With r2SCAN, we obtain for NpRu6Ga5 [Cmmm] a volume of 14 Å³ per atom.